First-principles data

According to Stillinger-Weber (force field), CdZn2STe2 in I-4m2 (+1.5% uniaxial strain along [001]) has a cell volume per atom of 27 Å3/atom.

At the MACE-MPA-0 (machine-learned potential) level, MgTaRu2 in P4/mmm shows an elastic stiffness coefficient c44 of 66.19 GPa, a Voigt-Reuss-Hill Poisson ratio ν_VRH of 0.294, a longitudinal sound speed in the polycrystalline material of 5.185 km/s, a transverse sound velocity vt of the polycrystalline aggregate of 2.800 km/s and a Debye temperature derived from elastic moduli of 371.4 K.